Relaxed structures from a DFT study of the gas-phase abstraction Rh(MeCp)(chd) + CH3 → Rh(cyclo[C(CH2)CHCHCHCH])(chd) + CH4; chd: 1,3-cyclohexadiene

They can include metastable forms and fragments. Learned potentials proposed many of the starting structures.

The reactants' complex (13 C, 18 H and 1 Rh atoms, doublet), relaxed in ωB97X-D3(BJ):
32
pbc="F F F"
Rh 0.189 -0.438 -0.168
C 0.175 0.506 3.098
H 0.567 0.23 4.092
H 0.424 1.562 2.919
H -0.921 0.412 3.133
C 0.757 -0.376 2.031
C 1.935 -0.134 1.27
H 2.553 0.761 1.324
C 2.151 -1.252 0.405
H 2.976 -1.364 -0.298
C 1.14 -2.235 0.672
H 1.057 -3.22 0.216
C 0.265 -1.673 1.648
H -0.619 -2.155 2.065
C -0.127 0.93 -1.714
H 0.509 1.812 -1.824
C -1.252 0.921 -0.828
H -1.516 1.795 -0.227
C -1.859 -0.369 -0.677
H -2.579 -0.466 0.144
C -2.135 -1.248 -1.886
H -3.056 -0.905 -2.393
H -2.338 -2.273 -1.536
C -0.931 -1.232 -2.842
H -0.535 -2.25 -2.983
H -1.221 -0.87 -3.845
C 0.174 -0.352 -2.28
H 1.14 -0.435 -2.792
C 0.77 3.579 0.819
H 0.831 2.512 0.592
H -0.103 3.978 1.34
H 1.579 4.252 0.529
